Calculated properties

crystal & space group & case & method & remark & result \\
\hline
rhombohedral LaAlO3 & - & substitutional niobium impurity at the aluminum site (Nb(Al)), optimal growth conditions for doping, Nb at 0 eV and Al at -1.91 eV on a chemical-potential scale where the pure elements are 0 & r2SCAN with HSE06 band edges & a lower state may be missing; not checked against measurements & formation energy with Fermi level at valence band top (charge -2) 13.34 eV \\
a-In–Ga–Zn–O with cation ratio In:Ga:Zn = 2:1:3 & - & O atom (neighbours Ga at 1.91 Å (which has 4 O), Zn at 2.02 Å (4 O), Zn at 2.07 Å (4 O), In at 2.21 Å (6 O)), sample 3, generated by quenching, no defect introduced, smeared by 1 eV, energy axis anchored to the peak position measured for ZnO & r2SCAN with half a core hole & not checked against measurements; a learned potential made the glass & peak cross-section of the O K-edge absorption (1st of 3 peaks) 1.13 Mb; peak cross-section of the O K-edge absorption (2nd of 3 peaks) 1.22 Mb; peak cross-section of the O K-edge absorption (3rd of 3 peaks) 1.12 Mb \\
Si32C16O48H32 supercell representing OSG (SiCOH) with one CH2 bridge per three oxygen bridges & - & reaction Si-O + CH3OH → Si-OCH3 + H-O of one molecule with one Si-O bond, in the product state after cleavage of one typical Si–O bond (length 1.62 Å, Si–O–Si angle 128°, Si center bound to 4 O, departing O to 2 Si) & r2SCAN+rVV10 & the glass is a bond-switching model & distance from the attacked Si to the leaving O 3.60 Å; distance from the attacked Si to the molecule's O 1.63 Å; distance from the molecule's O to the transferred H 1.61 Å; distance from the leaving O to the transferred H 0.98 Å \\
In-Ga-O in the amorphous phase (In:Ga at. ratio 1:1) & - & O atom (bonded to 1 In and 2 Ga; 2.79 Å from the defect) at interstitial H (charge -1; as H on metal; nearest metals Ga at 1.5 Å, Ga at 2.6 Å, Ga at 2.9 Å, In at 2.9 Å and Ga at 3.0 Å) & r2SCAN & such values missed their lab check; a learned potential made the glass; usually not the lowest form at this charge; includes a lasting rearrangement of the glass & quadrupole coupling C_Q of ¹⁷O 5.74 MHz; field-gradient asymmetry η 0.37 \\
interstitial H near the interface of monoclinic ZrO2(001) on amorphous SiO2 & - & 0.1 Å into the amorphous SiO2 from interface 1, bonded to 1 O at charge +1, bonded to 1 Si + 1 Zr at charge -1 & TASK & one site in one model; the same calculation in HSE06 missed its lab check & transition level above valence band of monoclinic ZrO2 (+1/-1) 3.94 eV \\
a-HfO2 with each replaced O exchanged for 2 F, 10.0 per nm², starting from the bare surface & - & recoil ejection of HfF from the surface, Hf at z_top − 3.97 Å (z_top = highest atom), HfF kicked as one unit along the outward normal with its shared ligands, bonded to the surface via 5 Hf-O, 2 Hf-F and 1 F-Hf, A = 1.19 nm², T = 0 K & r2SCAN & a learned potential made the glass & mean length of its Hf-O bonds to the surface (before the kick) 2.12 Å; mean length of its Hf-F bonds to the surface (before the kick) 2.45 Å; length of its F-Hf bond to the surface (before the kick) 2.08 Å; Hf-F bond length within the group (before the kick) 2.09 Å; total Bader charge of the group (before the kick) 1.95 e; Bader charge of the kicked Hf (before the kick) 2.66 e \\
hydrogen-covered germanium (110) surface & - & reaction Cl(g) + H* → HCl(g) (abstraction by a radical) at a surface Ge atom, 1.36 nm² supercell & HSE06-D3(BJ)//r2SCAN+rVV10 with a CCSD(T) cluster correction & r2SCAN+rVV10 missed its lab check on barriers; no saddle was found & overall barrier (largest rise from any state to a later one, desorption included) 0.17 eV \\
In-Zn-O in the amorphous phase (In:Zn at. ratio 1:5) & - & O atom (bonded to 2 In and 2 Zn; 3.45 Å from the defect) at an O vacancy holding one H (charge +1; as H on metal; the missing O was bonded to 4 Zn; nearest metals Zn at 1.9 Å, Zn at 1.9 Å, Zn at 2.1 Å, Zn at 2.6 Å and Zn at 3.2 Å) & r2SCAN & not checked against measurements; a learned potential made the glass; without the cell's charged background, about 0.2 eV higher per unit of positive charge; with the core hole its sign may differ & initial-state O 1s binding-energy shift (relative to its element's mean in the defect-free film) 0.78 eV; initial-state O 1s binding-energy shift (relative to the same atom without the defect) 0.12 eV \\
a-In–Ga–Zn–O with cation ratio In:Ga:Zn = 3:2:1 & - & O atom (bonded to 2 In, 1 Ga and 1 Zn; 3.66 Å from the defect) at interstitial H (charge +1; as a hydroxyl; nearest metals Zn at 2.3 Å, Ga at 2.4 Å, In at 2.6 Å, Ga at 3.0 Å and In at 3.0 Å) & HSE06 on r2SCAN geometries & such values missed their lab check; a learned potential made the glass & quadrupole coupling C_Q of ¹⁷O -2.67 MHz \\
non-crystalline MgAl2O4 & - & one N2 molecule, at one cell's bottleneck, in a ring of 3 Al, 2 Mg and 5 O atoms, centred 1.63 Å from the nearest atom of the undisturbed glass, closest contact N to O 2.28 Å, at the transition state & r2SCAN+rVV10 & a learned potential made the glass; bonds of the glass change; a lower path may be missing & Bader charge of the molecule -0.30 e; bond length in the molecule 1.126 Å; largest displacement of an atom of the glass 1.81 Å; strain energy of the glass 2.92 eV \\
isolated Ag adatom on Al(110) & - & - & transition-state theory on RPBE with r2SCAN+rVV10's prefactor & the same calculation in r2SCAN+rVV10 missed its lab check on barriers & rate per path of hopping in the second easiest direction (25 °C) 85 s⁻¹; rate per path of hopping in the second easiest direction (100 °C) 11000 s⁻¹; rate per path of hopping in the second easiest direction (250 °C) 2.9e+06 s⁻¹; rate per path of hopping in the second easiest direction (400 °C) 6.4e+07 s⁻¹ \\
wurtzite GaN & P6_3mc & indium–manganese defect pair (In(Ga)–Mn(Ga)), charge +2, spin 1, about C1 symmetry, nucleus: Mn with 4 N at 1.78 to 1.82 Å, part of the defect and with the most spin & DD-PBE0 on HSE06 geometries & transition-metal guests' couplings missed their lab check; the orbital term is left out, and may be large & isotropic ⁵⁵Mn hyperfine coupling a -77.7 MHz; axial ⁵⁵Mn hyperfine coupling b (A∥ = a + 2b) 2.16 MHz \\
an O vacancy in amorphous InGaZnO4 of low density (5.53 g/cm³) & - & 168-atom sample no. 1 & HISS & a learned potential made the glass; not checked against measurements & transition level below conduction band (+2/0, between each charge's most stable site) 0.13 eV \\
an As vacancy near the interface of pseudomorphic In0.5Ga0.5P on GaAs(001) & - & 4.9 Å into the GaAs from interface 1, at a site bonded to 4 Ga & HSE06 & one site in one model; one charge is only metastable; this method missed its lab check & mass-weighted displacement ΔQ between the charge states (+3/+1) 14.6 amu^½ Å \\
gaseous AlMe2(StBu) & - & name: (tert-butanethiolato)dimethylaluminium & G0W0@ωB97X-D3(BJ)//ωB97X-D3(BJ) & not checked against measurements & binding energy of occupied level 8 (counted from the highest, with levels of like energy grouped) 13.7 eV; binding energy of occupied level 9 (counted from the highest, with levels of like energy grouped) 14.1 eV; binding energy of occupied level 10 (counted from the highest, with levels of like energy grouped) 15.3 eV; binding energy of occupied level 11 (counted from the highest, with levels of like energy grouped) 15.6 eV; binding energy of occupied level 12 (counted from the highest, with levels of like energy grouped) 17.8 eV; binding energy of occupied level 13 (counted from the highest, with levels of like energy grouped) 21.6 eV \\
aqueous [Ce(C5H7O2)(H2O)6]³⁺ ion & - & square antiprismatic, singlet, ligand bound by 2 carbonyl O; ligand, in any protonation state: acetylacetonate & B3LYP-D4/C-PCM with no outer waters & - & bond length from Ce to the ligand's carbonyl O 2.228 Å; shortest bond length from Ce to water 2.468 Å; longest bond length from Ce to water 2.519 Å \\
AlN(10-10), with one NH2 on each top Al and one H on each top N & - & band of the scissor of NH2 bonded to Al and Hf (one mode per cell) at the reacting site before the step N-H* + N-Hf(NH2)3* → (N)2Hf(NH2)2* + NH3 (earlier: HfCl4 binds at N-H and loses Cl as HCl, then NH3 replaces the grafted group's Cl with NH2, releasing HCl (three times)), 0.9 nm² cell & rev-vdW-DF2 & - & harmonic wavenumber 1551 cm-1 \\
near-interfacial O vacancy in the Al2O3/GaAs(001) heterostructure (Ga-terminated substrate) & - & 5.9 Å into the amorphous Al2O3 from interface 2, the lower cation-terminated (001) face of GaAs against Al2O3, at a site bonded to 3 Al & HSE06 & one site in one model; one charge is only metastable; includes a wider rearrangement of the stack; a lower structure may be missing; this method missed its lab check; includes rebonding & vertical level above valence band of GaAs (charge +1 to +2) -0.06 eV; relaxation energy after the vertical transition (charge +1 to +2) 2.33 eV; mass-weighted displacement ΔQ between the charge states (+2/+1) 10.8 amu^½ Å \\
AlI3 adsorbed on Al/Ni-terminated NiAl(110) precovered with 1.2 iPr-amd per nm² & - & 1.64 nm² cell, iPr-amd: N,N'-diisopropylacetamidinate & optB88-vdW//rev-vdW-DF2 & the same calculation in rev-vdW-DF2 missed its lab check on clean surfaces; a bond is so stretched that an adsorbate may be little more than its pieces; an adsorbed state may be short-lived; it may split as it lands & adsorption energy (negative if bound) -1.81 eV \\
In-Ga-O in the amorphous phase (In:Ga at. ratio 1:5) & - & O atom (bonded to 2 In and 1 Ga; 3.54 Å from the defect) at an O vacancy holding one H (charge -1; as H on metal; the missing O was bonded to 1 In and 2 Ga; nearest metals Ga at 1.3 Å, Ga at 2.0 Å, In at 2.2 Å, Ga at 3.5 Å and Ga at 3.6 Å) & r2SCAN & such values missed their lab check; a learned potential made the glass; metals trap two of the electrons, and in HSE06 such forms are almost never as stable as charge +1 & quadrupole coupling C_Q of ¹⁷O 1.92 MHz; field-gradient asymmetry η 0.79 \\
Si(110), with one H on each top Si atom & - & etch step (*Si)(*SiH)2SiH + F2(g) → (*Si)(*SiH)SiHF + *SiHF (F2 breaking the Si-Si chain bond), 1.25 nm² cell & r2SCAN+rVV10 & the molecule's second half may instead land elsewhere or escape & length of the new Si-F bond in the product (shorter of two) 1.62 Å; length of the new Si-F bond in the product (longer of two) 1.62 Å \\
HfO2/SiO2/Si(001) & - & Si atom (bonded to 1 O at 1.68 Å and 3 Si at 2.39 to 2.49 Å; 1.3 Å from the defect's centre; 0.3 Å into the Si from the Si/SiO2 interface at the channel's upper face) at an O vacancy (charge 0; 0.1 Å into the amorphous SiO2 from the Si/SiO2 interface at the channel's upper face) in a stack & r2SCAN ΔSCF on HSE06 geometries & atoms' shifts narrowly missed their lab check; one small model of the interface; the frozen core made Si's shifts 12% too large in test molecules & core-level Si 2p binding-energy shift (relative to the same atom without the defect) -0.69 eV \\
CH3CH2I(ads) on Rh(111) with an initial acetylacetonate coverage of 1.9 per nm² & - & 1.57 nm² cell, acac: acetylacetonate & rev-vdW-DF2 & - & shortest bond from adsorbate I to surface Rh 2.62 Å; C-H bond length within the adsorbate 1.10 Å; C-C bond length within the adsorbate 1.50 Å; C-I bond length within the adsorbate 2.24 Å \\
decomposition of surface-bound CH3CH2I to surface-bound CH2CH2I and H on Ru(0001) with 9.8 coadsorbed O atoms per nm² & - & supercell area of 1.02 nm² & harmonic transition-state theory on rev-vdW-DF2 & this method missed its lab check on clean surfaces' barriers; the barrier may be too high, as the path starts above the reactants' lowest state & log10 of the forward rate constant in s⁻¹ (200 °C) 0.3; log10 of the forward rate constant in s⁻¹ (300 °C) 2.3; log10 of the forward rate constant in s⁻¹ (400 °C) 3.7; log10 of the backward rate constant in s⁻¹ (300 °C, per site at unit coverages) 8.7 \\